Within PBE, Fe1 Ni1 in Pm-3m (remark: doubtful: it includes the strain energy of another functional's geometry) is found to have a total-energy difference E − E_P-6m2 of 67.65 meV per atom.

Within rev-vdW-DF2, TlSe-type InGaSe2 in I4/mcm is found to have a total-energy difference E − E_P-6m2 of 9.06 meV per atom.

Within SCAN, Lu1 Y1 in Pm-3m (remark: doubtful: it includes the strain energy of another functional's geometry) is found to have a total-energy difference E − E_P-6m2 of 101.4 meV per atom.

Within PET-OMat-S (machine-learned potential), N2 Ti1 Zr1 in P4/mmm is found to have a total-energy difference E − E_P-6m2 of -68.05 meV per atom.